Calculations on K2CeMnO4 in P2/m with r²SCAN+U yield a net spin moment of 0.0 μB per atom.
Calculations on a (20-21)-oriented Ni3Sn-type MoRh3 surface with r²SCAN yield an E_surf of 2.7 J/m^2.
With r²SCAN, we obtain for Au1 F1 Hg1 Te1 in P2_1/m an average volume per atom of 25 A^3/atom.
Calculations on a (101)-oriented B1 Co5 Si2 surface in I4/mcm with r²SCAN yield a work function φ of 4.6 eV.
With r²SCAN, we obtain for Ag1 Cu3 in P4/nmm an RMS Fermi velocity vF,rms of 11.39 10⁵ m/s, a plasma frequency along the a axis of 8.73 eV, an ωp (E ∥ b) of 8.73 eV and an intraband plasma frequency for c-axis polarisation of 8.38 eV.
With HSE06 with spin-orbit coupling where it matters, at 300 K, we obtain for As2 Ba2 Ge1 in P2_1/c an electron density-of-states effective mass (HSE06) of 1.60 m0.
Calculations on Cr3 F14 Na5 in P2_1/c with r²SCAN+U yield a ΔHf of -3.1 eV/atom.
Calculations on chalcopyrite CuBSe2 (temperature: 300) with HSE yield a lattice thermal conductivity along the most conductive direction at 300 K from the Boltzmann transport equation with HSE06 of 7.06 W/mK, an isotopically pure mean κL at 300 K (HSE06, BTE) of 6.77 W/mK, a relative weight of the four-phonon channel in the scattering of phonons that carry heat, from HSE06-based Boltzmann transport at 300 K of 6.7 %, a cutoff MFP giving half of the total lattice thermal conductivity at 300 K by the BTE with the HSE06 hybrid functional of 101.3 nm, a κL along a at 300 K (HSE06, BTE) of 6.22 W/mK and a bb component of the lattice thermal conductivity tensor at 300 K (BTE with HSE06 force constants) of 6.22 W/mK.